crystal; symmetry; functional; formation energy [eV/atom]
V3W; P4/mmm; HSE06 hybrid DFT; -0.04
Sr2Ir2GaGe; P4mm; optB88-vdW; -0.53